formula & space group & method & direct absorption onset at α = 1 μm⁻¹ [eV] & computed blueshift of the absorption onset from the bandgap [eV] & direct absorption onset at α = 10 μm⁻¹ [eV] & linear absorption coefficient (direct transitions, 589 nm) [per μm] & maximum theoretical PV efficiency for a 0.5-micrometer-thick absorber (direct absorption only) [%] \\
\hline
Li$_{4}$O(CO$_{3}$) & Cm & r2SCAN shifted to the HSE06 gap & 6.47 & 0.28 & 7.23 & 0.00 & 0.0 \\
ZrO2 & Pca21 & r2SCAN shifted to the HSE06 gap & 5.81 & 0.31 & 6.09 & 0.00 & 0.0 \\
β-BaAlF$_{5}$ & - & r2SCAN shifted to the HSE06 gap & 9.97 & 0.29 & 10.81 & 0.00 & 0.0 \\
C10H8CdClN3O2 & P-1 & r2SCAN+rVV10 shifted to the HSE06 gap & 3.98 & 0.18 & 3.99 & 0.00 & 0.0 \\
Bi$_{2}$CuTiO$_{6}$ & P2$_{1}$/c & r2SCAN shifted to the HSE06 gap & 3.05 & 0.12 & 3.24 & 0.00 & 3.9 \\
BiTaO$_{4}$ & Cm & r2SCAN shifted to the HSE06 gap with spin–orbit coupling & 4.44 & 0.52 & 4.58 & 0.00 & 0.0 \\
BaVOF4 & Fdd2 & r2SCAN+U shifted to the HSE06 gap & 4.51 & 0.35 & 6.72 & 0.00 & 0.0 \\
InICl$_{2}$ & P$\bar{1}$ & r2SCAN+rVV10 shifted to the HSE06 gap & 3.62 & 0.06 & 3.88 & 0.00 & 0.8 \\
YSnF$_{7}$ & P2$_{1}$/c & r2SCAN shifted to the HSE06 gap & 7.85 & 0.18 & 8.52 & 0.00 & 0.0 \\
Bi$_{2}$FeGaO$_{6}$ & Cm & r2SCAN+U shifted to the HSE06 gap & 3.58 & 0.45 & 3.84 & 0.00 & 0.9 \\
SnH$_{6}$C$_{2}$OSF$_{2}$ & P$\bar{1}$ & r2SCAN+rVV10 shifted to the HSE06 gap & 5.49 & 0.40 & 5.63 & 0.00 & 0.0 \\
Na2NpCl6 & P42/mnm & r2SCAN+rVV10 shifted to the HSE06 gap & 4.59 & 0.99 & 4.82 & 0.00 & 0.2 \\
Ta2GdK2RbO8 & P-3m1, No. 164 & r2SCAN shifted to the HSE06 gap & 6.07 & 0.26 & 6.48 & 0.00 & 0.0 \\
CeGe2O6 & C2/c & r2SCAN shifted to the HSE06 gap & 4.00 & 0.04 & 4.28 & 0.00 & 0.0 \\
NiHfBr$_{6}$ & P$\bar{3}$1c & r2SCAN+U+rVV10 shifted to the HSE06 gap & 3.75 & 0.04 & 3.90 & 0.00 & 0.4 \\
Na$_{5}$YMo$_{4}$O$_{16}$ & I4$_{1}$/a & r2SCAN shifted to the HSE06 gap & 5.47 & 0.10 & 5.58 & 0.00 & 0.0 \\
C$_{8}$H$_{8}$Cl$_{2}$CuN$_{4}$O$_{8}$ & C2/c & r2SCAN+rVV10 shifted to the HSE06 gap & 3.91 & 0.02 & 3.91 & 0.00 & 0.1 \\
KAcSnO$_{4}$ & I4mm & r2SCAN shifted to the HSE06 gap & 4.87 & 0.32 & 5.32 & 0.00 & 0.0 \\
C$_{4}$H$_{5}$O$_{3}$F$_{3}$ & P$\bar{1}$ & r2SCAN+rVV10 shifted to the HSE06 gap & 7.01 & 0.21 & 8.15 & 0.00 & 0.0 \\
SrCe(AsO$_{4}$)$_{2}$ & I$\bar{4}$ & r2SCAN shifted to the HSE06 gap & 2.88 & 0.02 & 2.92 & 0.00 & 6.0 \\
BaCo$_{2}$(PO$_{4}$)$_{2}$ & P$\bar{3}$ & r2SCAN+U shifted to the HSE06 gap & 5.17 & 0.10 & 5.45 & 0.00 & 0.0 \\
C$_{5}$H$_{3}$N$_{3}$O$_{5}$ & Pna2$_{1}$ & r2SCAN+rVV10 shifted to the HSE06 gap & 3.52 & 0.28 & 3.53 & 0.00 & 1.1 \\
Ca2PbCdCl8 & P2/m & r2SCAN+rVV10 shifted to the HSE06 gap & 5.23 & 0.26 & 5.38 & 0.00 & 0.0 \\
BaGa2PaBr8 & P2/m & r2SCAN+rVV10 shifted to the HSE06 gap & 4.35 & 1.15 & 5.57 & 0.00 & 0.2 \\